Calculated properties

compound & symmetry & system & functional & remark & result & expt. \\
\hline
orthorhombic AlMoSi & Fdd2, #43 & in the unit cell of TaAlSi & GGA-PBEsol & - & density of states within about 0.2 eV of the Fermi level 0.714 states/eV per atom; Drude plasma energy (mean over directions) 3.284 eV; resistivity times mean free path, ρλ (mean over directions) 14.99 10⁻¹⁶ Ω m² & - \\
rhombohedral As$_{2}$BiSb & R3m, #160 & - & r²SCAN+D3(BJ) & - & density of states within about 0.2 eV of the Fermi level 0.152 states/eV per atom & - \\
monoclinic HfSeTe & C2/m, #12 & - & optB88-vdW & - & density of states within about 0.2 eV of the Fermi level 0.078 states/eV per atom & - \\
orthorhombic Al$_{3}$Ga$_{2}$Rh & Immm, #71 & - & r²SCAN & - & density of states within about 0.2 eV of the Fermi level 0.226 states/eV per atom & - \\
monoclinic AsAuTe & Cm, #8 & - & rVV10 & - & density of states within about 0.2 eV of the Fermi level 0.364 states/eV per atom & - \\
cubic Al$_{2}$CY$_{6}$ & Fm$\bar{3}$m, #225 & - & r²SCAN & doubtful: the average over energy may be far from the value at the Fermi level itself, and can even change the other way & density of states within about 0.2 eV of the Fermi level 0.677 states/eV per atom & - \\
orthorhombic MoTa$_{2}$W$_{3}$ & Cmm2, #35 & - & DFT-LDA & - & density of states within about 0.2 eV of the Fermi level 0.498 states/eV per atom & - \\
orthorhombic NbW & Pmm2, #25 & - & rev-vdW-DF2 & - & density of states within about 0.2 eV of the Fermi level 0.932 states/eV per atom & - \\
tetragonal Nb$_{3}$W$_{5}$ & P$\bar{4}$m2, #115 & in the unit cell of W$_{5}$Mo$_{3}$ & GGA-PBEsol & doubtful & density of states within about 0.2 eV of the Fermi level 0.771 states/eV per atom & - \\
Rh2PdZn3 & P4/mmm & +1% biaxial strain in the (100) plane & HSE & - & density of states within about 0.2 eV of the Fermi level 0.291 states/eV per atom; energy relative to the unstrained cell 1.902 meV/atom; mean in-plane stress, positive in tension 2.190 GPa & - \\
tetragonal CrTa$_{4}$W & P4/mmm, #123 & - & r²SCAN+rVV10 & - & density of states within about 0.2 eV of the Fermi level 1.017 states/eV per atom & - \\
tetragonal Al$_{2}$Pd$_{3}$Zn & P4/mmm, #123 & in the unit cell of Mg$_{2}$Pd$_{3}$Zn & AM05 & - & density of states within about 0.2 eV of the Fermi level 0.433 states/eV per atom & - \\
Ru2Ga3 & I4/mmm & - & optB88-vdW & - & density of states within about 0.2 eV of the Fermi level 0.436 states/eV per atom & - \\
4H hexagonal silver & - & under uniaxial strain of -2.4% in the [11$\bar{2}$0] direction & r²SCAN & - & density of states within about 0.2 eV of the Fermi level 0.265 states/eV per atom; mean Fermi velocity 14.29 10⁵ m/s; uniaxial stress, positive in tension -2.541 GPa & - \\
orthorhombic CdPt$_{3}$ & Cmmm, #65 & in the unit cell of Pt$_{3}$In & HSE & - & density of states within about 0.2 eV of the Fermi level 0.592 states/eV per atom; mean Fermi velocity 5.337 10⁵ m/s & - \\
Ta5Cu & C2/m & - & HSE12s & - & density of states within about 0.2 eV of the Fermi level 0.704 states/eV per atom & - \\
hexagonal P$_{4}$TaVW$_{2}$ & P$\bar{6}$m2, #187 & - & mBEEF & - & density of states within about 0.2 eV of the Fermi level 0.452 states/eV per atom & - \\
hexagonal GePd$_{2}$ & P$\bar{6}$2m, #189 & +3.6% [0001]/[11$\bar{2}$0] shear strain & r²SCAN & - & density of states within about 0.2 eV of the Fermi level 0.238 states/eV per atom; energy relative to the unstrained cell 4.995 meV/atom; shear stress 2.938 GPa & - \\
tetragonal CuIrNi & I4mm, #107 & under 5 GPa & MS0 & - & density of states within about 0.2 eV of the Fermi level 1.125 states/eV per atom; mean Fermi velocity 3.119 10⁵ m/s & - \\
orthorhombic MgSc$_{2}$Ta & Cmmm, #65 & - & HSE12s & doubtful: it relaxed to a cell whose proportions differ from the given one's by over 8% & density of states within about 0.2 eV of the Fermi level 0.857 states/eV per atom; mean Fermi velocity 2.776 10⁵ m/s & - \\
Cr2Ta2C3 & C2/m & +1% biaxial strain in the (010) plane & MS-PBEl & - & density of states within about 0.2 eV of the Fermi level 0.469 states/eV per atom & - \\
tetragonal AuGa$_{2}$Zr & P4/mmm, #123 & - & r²SCAN & doubtful: the k-mesh, or the interpolation on it, may be too coarse & density of states within about 0.2 eV of the Fermi level 0.340 states/eV per atom & - \\
cubic IrMgPtTi & F$\bar{4}$3m, #216 & - & WC & - & density of states within about 0.2 eV of the Fermi level 0.687 states/eV per atom; mean Fermi velocity 4.150 10⁵ m/s & - \\
hcp cobalt & P6$_{3}$/mmc, #194 & under uniaxial strain of +2% in the [1$\bar{1}$00] direction & DFT-LDA & - & density of states within about 0.2 eV of the Fermi level 0.819 states/eV per atom; spin polarisation near the Fermi level -63.44 %; largest spin moment on one atom 1.608 μB; energy relative to the unstrained cell 4.150 meV/atom; uniaxial stress, positive in tension 6.517 GPa & unstrained Co (P63/mmc): ordered moment = 1.72 μB (for Co, 0 K, neutron diffraction) \\
Ta2Nb2CN & P3m1 & - & GGA-PBEsol & - & density of states within about 0.2 eV of the Fermi level 0.379 states/eV per atom; shear modulus (Hill average) 126.8 GPa; Young's modulus (Hill average) 327.3 GPa; elastic constant C11 458.4 GPa; elastic constant C12 152.6 GPa; elastic constant C13 166.8 GPa & - \\
hexagonal Ni$_{2}$W & P6/mmm, #191 & - & DFT-LDA & - & density of states within about 0.2 eV of the Fermi level 0.757 states/eV per atom; mean Fermi velocity 4.358 10⁵ m/s & - \\
WS & I41md & on the lattice of NbS & HSE & - & density of states within about 0.2 eV of the Fermi level 0.610 states/eV per atom; mean Fermi velocity 4.851 10⁵ m/s & - \\
rhombohedral BiP$_{2}$RbZn$_{4}$ & R$\bar{3}$m, #166 & - & GGA-PBEsol & - & density of states within about 0.2 eV of the Fermi level 0.176 states/eV per atom & - \\
orthorhombic AsNbPTa & Pmm2, #25 & - & SCAN & - & density of states within about 0.2 eV of the Fermi level 0.092 states/eV per atom & - \\
tetragonal Ca$_{2}$IrNiO$_{6}$ & I4/m, #87 & - & r²SCAN & doubtful: the cell isn't fully relaxed & density of states within about 0.2 eV of the Fermi level 0.063 states/eV per atom; spin polarisation near the Fermi level 20.08 %; largest spin moment on one atom 1.767 μB & - \\
hexagonal Cu$_{2}$Ga$_{3}$Sr & P6/mmm, #191 & in the unit cell of SrPd$_{2}$Ga$_{3}$ & HSE & - & density of states within about 0.2 eV of the Fermi level 0.287 states/eV per atom & - \\
RuCo2Ag & P3m1 & at 3 GPa & optB86b-vdW & - & density of states within about 0.2 eV of the Fermi level 0.939 states/eV per atom; mean Fermi velocity 3.183 10⁵ m/s; spin polarisation near the Fermi level -4.26 %; largest spin moment on one atom 1.659 μB & - \\